Q: What does HSE give for SmMoO4Cl [C2/m]?
A: The calculated gap between filled and empty levels is 3.229 eV and the largest spin moment on one atom is 4.892 μB.

Task: estimate the rVV10 result for a neutral Te vacancy (4-fold site) in Ga2Te5 [C2/m] (35-atom cell).
Answer: calculated gap between filled and empty levels 0.000 eV

Task: estimate the GGA-PBEsol result for the Se_{Po} defect in Cd2SPo [I-42d] (1-in-8 replacement).
Answer: calculated gap between filled and empty levels 0.019 eV

Task: estimate the GGA-PBEsol result for the Sb_{Sn} defect in TiSnTe4 [I-4] (1-in-5 replacement).
Answer: calculated gap between filled and empty levels 0.000 eV

Q: What does r²SCAN give for the F_{S} defect (site 2 of 6) in Hg2Zn5S6Te [R3m] (1-in-18 replacement) (remark: doubtful: the moment doesn't fit the electron count, so bands are partly filled on this k-mesh)?
A: The calculated gap between filled and empty levels is 0.000 eV.

Q: What does HSE give for the Fe_{In} defect (site 4 of 4) in In2BAs3 [P3m1] (1-in-16 replacement) (remark: doubtful: the moment doesn't fit the electron count, so bands are partly filled on this k-mesh)?
A: The calculated gap between filled and empty levels is 0.000 eV, the net spin moment of the cell is 4.5 μB and the largest spin moment on one atom is 3.672 μB.

Task: estimate the HSE result for a neutral I vacancy (site 4 of 4) in Pb2AuI7 [P-1] (30-atom cell).
Answer: calculated gap between filled and empty levels 0.000 eV

Q: What does HSE give for the Pt_{Co} defect (4-fold site) in Hf2Co12Si7 [P-6] (1-in-24 replacement)?
A: The calculated gap between filled and empty levels is 0.000 eV.

Q: What does DD-RSH-CAM give for B substituting for C in KNiAu3C6N6 [P312] (1 in 12)?
A: The calculated gap between filled and empty levels is 2.606 eV, the net spin moment of the cell is 3 μB and the largest spin moment on one atom is 1.867 μB.

Task: estimate the HSE result for the Mn_{Sn} defect in atokite (Pd3Sn) (1-in-8 replacement) (remark: doubtful: the moment doesn't fit the electron count, so bands are partly filled on this k-mesh).
Answer: calculated gap between filled and empty levels 0.000 eV, net spin moment of the cell 4.75 μB and largest spin moment on one atom 4.406 μB

Q: What does r²SCAN+SOC give for the Bi_{Nb} defect (site 2 of 4) in Ta3Nb4N7 [P3m1] (dopant: Bi, 25%)?
A: The calculated gap between filled and empty levels is 0.000 eV.

Q: What does DD-RSH-CAM give for Ru substituting for Bi in Bi2O2Se [I4/mmm] (10% Ru)?
A: The calculated gap between filled and empty levels is 1.018 eV, the net spin moment of the cell is 3 μB and the largest spin moment on one atom is 2.626 μB.